Calculated properties

LDA predicts that Sb_i⁰ in Nb2AlSb3 (P-4m2, #115) (24-atom simulation cell, with respect to the elemental phases) (remark: doubtful: it includes the strain energy of another functional's geometry) has an E_form of 4.97 eV.

r2SCAN+rVV10 predicts that W4Cr5 (I4/mmm) has a formation energy from the elements of 0.23 eV atom⁻¹.

LDA gives Au_Mg in MgTi2Sn (P4/mmm, #123) (on 1 of 8 sublattice sites) (remark: doubtful: it includes the strain energy of another functional's geometry) a substitution energy of -0.79 eV.

HSE06+D3(BJ) gives P_S (next to 2 Mo and 1 V) in V2TiMoS8 (Pmm2, #25) (6.25% P-doped) (remark: doubtful) a total magnetic moment per cell of 0.620 μ_B and a maximum spin magnetic moment on a single atom of 1.136 μ_B.

r²SCAN gives Ni_V (site 2 of 2) in V4AuC2S (P-6m2, #187) (on 1 of 16 sublattice sites) a lattice parameter a of 3.039 Å, a cell length c of 11.77 Å, an avg. dopant–NN distance (3 neighbors) of 1.972 Å and a relative variation of the volume per atom of -0.313 %.

WC predicts that As_Te in PbCdSeTe (R3m, #160) (on 1 of 7 sublattice sites) (remark: doubtful: it includes the strain energy of another functional's geometry) has a substitution energy of 1.52 eV.

GGA-PBEsol gives the (100) face of HfPtPd2 (I4/mmm, #139) (film thickness 7.9 Å) a work function φ of 4.46 eV.

GGA-PBEsol gives the (010) face of Ta3Nb2Fe (Cmmm, #65) (film thickness 13.5 Å) (remark: doubtful) a net magnetic moment μ of 0.05 Bohr magnetons per atom.